First-principles data

| formula | space group | system | functional | result |
|---|---|---|---|---|
| reedmergnerite (NaSi$_3$BO$_8$) | - | - | r²SCAN | average atomic basin volume of sodium from Bader analysis 8.8 Å^3; average atomic basin volume of silicon from Bader analysis 2.7 Å^3; average atomic basin volume of boron from Bader analysis 1.1 Å^3; average atomic basin volume of oxygen from Bader analysis 16.1 Å^3 |
| Fe3CoAs8 | P2/m | - | r²SCAN | Fe 3d orbital occupancy per atom 7.0; E$_F$-referenced center of mass of the occupied Fe 3d partial DOS -2.04 eV; Co 3d orbital occupancy per atom 7.9; E$_F$-referenced center of mass of the occupied Co 3d partial DOS -2.46 eV; As 4s orbital occupancy per atom 1.7; E$_F$-referenced center of mass of the occupied As 4s partial DOS -11.37 eV |
| rhombohedral Br8 Cs4 K3 Na1 | R-3m | - | r²SCAN+rVV10 | enthalpy of formation -1.95 eV atom⁻¹ |
| orthorhombic CaBi$_4$Ti$_4$O$_{15}$ | - | - | r²SCAN | mean atoms-in-molecules (AIM) charge on Ca 1.61 e; mean atoms-in-molecules (AIM) charge on Bi 1.99 e; mean atoms-in-molecules (AIM) charge on Ti 2.31 e; mean atoms-in-molecules (AIM) charge on O -1.25 e |
| orthorhombic Ir1 Pd5 Zr6 | Immm | - | r²SCAN | density of states at the Fermi energy including spin-orbit interaction 0.92 per eV per atom |
| monoclinic Br6 K1 Ti1 V1 | C2/c | - | r²SCAN+U+rVV10 | atomic volume 31.1 Å³/atom |
| YZrIrO6 | P-31c | 193Ir Mössbauer spectrum | r²SCAN | Ir Mössbauer shift δ (w.r.t. Ir metal) -0.18 mm/s |
| rhombohedral Br6 Hf1 In2 | R-3 | - | r²SCAN+rVV10 | Hf quadrupolar coupling constant C$_Q$ (absolute value) 200 MHz; highest-frequency Hf NQR line 42.8 MHz; V$_{zz}$(Br) 9.38 ×10²¹ V/m²; η$_Q$(Br) 0.11; Br quadrupolar coupling constant C$_Q$ (absolute value) 70.0 MHz; highest-frequency Br NQR line 35.1 MHz |